First-principles data

Calculations on the reaction [C11H19O2]* + HfCl4 → Cl* + [C11H19O2]HfCl3* at a full inhibitor layer of 2,2,6,6-tetramethyl-3,5-heptanedione (enol) (bound by Hthd + OH* → C11H19O2* + H2O; 1.7 per nm²) on non-crystalline HfO2 with 6.7 surface OH groups per square nanometer (1.19 nm² of surface per supercell) with rev-vdW-DF2//r2SCAN+rVV10 (remark: not checked against measurements; in the adsorbed product the ligand only bridges to the surface; one patch of a glass that a learned potential made) yield a ΔE, separated reactants → adsorbed products of -0.68 eV.
With rev-vdW-DF2, we obtain for SiH3 overlayer on CsCl-structured RuSi(110) with both Ru and Si exposed (slab area 0.97 × 10⁻¹⁴ cm² per cell) (remark: not checked against measurements; the surface itself rearranges) an E_f per adsorbate at 7.2 nm⁻² (average, referenced to SiH4(g) and H2(g)) of -0.81 eV and an E_f per adsorbate at 8.2 nm⁻² (average, referenced to SiH4(g) and H2(g)) of -0.51 eV.
Calculations on TS1 for Si–O cleavage by H3PO4 in the SiO2 cluster model Si(OH)3-OSi(OH)3 in aqueous solution (3 further explicit waters, etchant at 1 mol/L, associative path; at this point: Si-O forms) with B3LYP-D4/C-PCM yield a Si-O bond distance (bond to the leaving group) of 1.636 Å, a magnitude of the imaginary frequency ν‡ of 104 1/cm, an interatomic distance r(Si-O) for the developing bond of 2.243 Å and a ∠(forming bond, bond to LG) of 81 degrees.
Calculations on a t-ZrO2 (001) slab in vacuum (P42/nmc, 6 cation layers) (indices referred to a 3.6 × 3.6 × 5.2 Å cell, 1 × (2 N substituting for 3 O) per 26 Å² surface cell on each side) with r2SCAN+rVV10 (remark: not checked against measurements; it may have no barrier to the lower form; only metastable) yield a d_1,2 (cation layers numbered from the surface, mean of both surfaces) of 2.349 Å, a d_2,3 (cation layers numbered from the surface, mean of both surfaces) of 2.603 Å and a d_3,4 (cation layers numbered from the surface, mean of both surfaces) of 2.599 Å.
With PBE0-D3(BJ)/SMD//B3LYP-D4, we obtain for the aqueous cleavage of the Ge-Ge bond of Ge(OH)2-Ge on an edge of a ten-atom cage cut from germanium and capped with H, as on a (100) face (a cluster model of germanium) by HF (1 M etchant, 3 more waters treated explicitly, associative channel) (remark: this method missed its lab check; in ωB97M-V/SMD it lies below a neighboring minimum, so is no barrier from that side) a free energy of the H-transfer transition state TS3 relative to the isolated reactants at 25 °C of 116.0 kJ/mol and a TS4 Gibbs energy ΔG referenced to the separate reactants at 25 °C (transfer of hydrogen) of 117.5 kJ/mol.
Calculations on the surface reaction NH3_ads → NH2_ads + H_ads on Mo(110) with 2.7 × 10¹⁴ cm⁻² of preadsorbed N(CH3)2 (slab area 1.12 × 10⁻¹⁴ cm² per cell) with optB88-vdW//rev-vdW-DF2 (remark: the same calculation in rev-vdW-DF2 missed its lab check on clean surfaces' barriers; any barrier to entering the layer is left out) yield an E_TS relative to the gas-phase reactant of -0.26 eV.
Calculations on the gas-phase dissociative electron attachment e⁻ + AuMe(C2H4) → Au(C2H4) + CH3⁻ with PBE0-D3(BJ)//ωB97X-D3(BJ) (remark: not checked against measurements) yield a 0 K thermochemical threshold energy of 3.34 eV.
Calculations on the gallium self-interstitial (Ga_i) in 3C-gallium phosphide (most favourable atomic arrangement for each defect charge) with HSE06 hybrid DFT (remark: not checked against measurements) yield a relaxation volume in charge state +3 with the Fermi level at the valence band maximum of 24.6 Å^3, a relaxation volume ΔV_rel of the +3 charge state, Fermi energy at the conduction band edge of 15.0 Å^3, a ∂E^f/∂ε_biax, (001) plane, tensile ε > 0, q = +3, E_F = VBM of -154 meV/% and a strain sensitivity of the charged-state formation energy at the VBM, q = +3, uniaxial tensile stress along [110], signed per unit tensile strain of -75 meV/%.